Simulation summary

Q: What does GGA-PBEsol give for Sn3CaSe2S2 (space group No. 123) (biaxial ε∥ = +2%, (001) plane)?
A: The cell length a is 5.950 Å, the lattice parameter c is 5.810 Å, the calculated density is 4.991 g/cm^3, the avg. NN distance rNN is 2.905 Å, the shortest Ca–X distance (X in the first shell) is 2.905 Å and the largest Ca–ligand distance in the first coordination shell is 2.975 Å.

Q: What does r²SCAN give for RuCrCN (space group P63mc)?
A: The cell length a is 2.800 Å, the lattice parameter c is 10.81 Å, the calculated density is 8.102 g/cm^3, the avg. NN distance rNN is 1.989 Å, the shortest C–X distance (X in the first shell) is 2.052 Å and the largest C–ligand distance in the first coordination shell is 2.141 Å.

Task: estimate the PET-OMat-S (machine-learned potential) result for titanium gallium nitride (Ti3GaN4) (space group No. 221).
Answer: GH 127.4 GPa, Young's modulus E in the Hill approximation 326.9 GPa, C11 448.3 GPa, C12 152.2 GPa and C44 115.3 GPa

Task: estimate the revPBE result for palladium platinum germanide (PdPt5Ge3) (space group No. 38) (under +5.4% shear between [100] and [001]).
Answer: DOS within ~0.2 eV of EF 0.215 states/eV per atom

Q: What does PET-OMat-S (machine-learned potential) give for strontium gold manganese arsenide (SrAuMnAs2) (space group No. 119)?
A: The volume per atom is 22.2 Å^3/atom.

Q: What does GGA-PBE give for lead hafnium titanium oxide (Pb2HfTiO6) (space group No. 99) (biaxial ε∥ = +1.6%, (001) plane)?
A: The direction-averaged hole mass mh (harmonic mean) is 0.583 m0, the elastic strain energy is 3.374 meV per atom and the half-trace of the in-plane stress tensor (compression negative) is 2.663 GPa.

Q: What does LDA give for orthorhombic Cu2GeSe3 (space group No. 44)?
A: The DOS within ~0.2 eV of EF is 0.163 states/eV per atom.

Q: What does GGA-PBE give for GeSiCSn (space group No. 25)?
A: The cell length a is 3.267 Å, the b is 4.007 Å, the lattice parameter c is 5.640 Å, the calculated density is 5.206 g/cm^3 and the avg. NN distance rNN is 2.133 Å.

Q: What does r²SCAN give for Mn2CoNi intermetallic (space group No. 47)?
A: The DOS within ~0.4 eV of EF is 0.861 states/eV per atom, the spin polarisation near the Fermi level is -43.61 % and the maximum local spin moment is 3.236 μ_B.

Q: What does LDA give for scandium lead tin oxide (Sc2PbSnO6) (space group No. 146) (remark: doubtful: it includes the strain energy of another functional's geometry)?
A: The formation energy is -2.80 eV atom⁻¹.

Q: What does PBE+D3(BJ) give for cadmium copper oxide (CdCuO2) (space group No. 99) (at the lattice parameters of CdSnO2) (remark: doubtful)?
A: The DOS within ~0.2 eV of EF is 0.259 states/eV per atom.

Q: What does GGA-PBEsol give for ruthenium cobalt palladium silicide (Ru2CoPdSi8) (space group No. 160) (P = 6 GPa)?
A: The cell length a is 3.739 Å, the lattice parameter c is 41.41 Å, the calculated density is 5.883 g/cm^3, the avg. NN distance rNN is 2.349 Å, the shortest Si–X distance (X in the first shell) is 2.211 Å and the largest Si–ligand distance in the first coordination shell is 2.694 Å.